crystal; space group; method; result
K₂TaF₆; No. 136; DFT (r2SCAN); formation energy -3.22 eV/atom
MgRuNbO₆; No. 102; DFT (r2SCAN); "largest on-site spin moment (sphere-integrated) 1.52 μ_B; ΔE (lowest non-altermagnetic order minus lowest altermagnetic order) -40 meV per magnetic atom"
ZnSc₂F₈; No. 12; DFT (r2SCAN); "3d-projected electron count per Zn site in the occupied bands 9.9; DOS-weighted average of E − E_VBM over occupied Zn 3d states -2.50 eV; 3d-projected electron count per Sc site in the occupied bands 1.0; DOS-weighted average of E − E_VBM over occupied Sc 3d states -3.01 eV; 2p-projected electron count per F site in the occupied bands 5.6; DOS-weighted average of E − E_VBM over occupied F 2p states -2.32 eV"
IrIn₆; No. 123; DFT (r2SCAN); mean atomic volume 24.1 Å^3/atom
UICl2; Cmcm; r2SCAN+rVV10; "6d-projected electron count per U site in the occupied bands 1.7; 5f-projected electron count per U site in the occupied bands 3.2; DOS-weighted average of E − E_VBM over occupied U 5f states -0.28 eV; 5p-projected electron count per I site in the occupied bands 5.2; DOS-weighted average of E − E_VBM over occupied I 5p states -2.97 eV; 3p-projected electron count per Cl site in the occupied bands 5.3"
AlOsO4; I41md; DFT (r2SCAN); "antiferromagnetic ordering temperature 278 K; T_MFA 497 K; asymptotic Curie temperature -611 K; energy width of the spin-wave spectrum 115 meV; spin-wave velocity vsw (maximum) 38 km s⁻¹"
Sr₅MnS₆; No. 12; r2SCAN+rVV10 shifted to the HSE06 gap; "direct optical absorption onset E_onset at 1 μm⁻¹ 3.77 eV; calculated excess of the optical onset over the energy gap 0.42 eV; direct optical absorption onset E_onset at 10 μm⁻¹ 4.26 eV; linear absorption coefficient (direct transitions, 589 nm) 0.00 per μm; theoretical maximum power conversion efficiency of a 0.5 μm thick solar cell from direct absorption 0.5 %"
Sr6CaSn3N2; Cmmm; DFT (r2SCAN); "shear modulus G 31.3 GPa; elastic modulus (E) 75.0 GPa; ν 0.20; mass density 4.62 g/cm^3; bulk modulus B 41.3 GPa; A^U 0.10"
C₁₃H₁₁BrN₂O; No. 2; r2SCAN+rVV10; "electric field gradient Vzz at O 13.3 ×10²¹ V/m²; asymmetry parameter of the electric field gradient at O 0.43; O quadrupolar coupling magnitude 8.24 MHz; max. NQR freq. (O) 2.39 MHz; electric field gradient Vzz at Br 74.4 ×10²¹ V/m²; asymmetry parameter of the electric field gradient at Br 0.04"
YRh₂In₂; No. 11; DFT (r2SCAN); "volume-normalized absorption cross section of a small nanosphere in water (400–700 nm) 19 μm²/μm³; volume-normalized absorption cross section of a small nanosphere in water (700–1350 nm) 6.4 μm²/μm³"
ScTaFeCo; No. 216; DFT (r2SCAN); "Fermi-level DOS including spin-orbit effects 0.43 per eV per atom; cohesive energy with SOC 5.31 eV/atom"
C₁₁H₁₀Cl₂N₄OZn; No. 43; r2SCAN+rVV10; CBM effective mass 12.00 m_e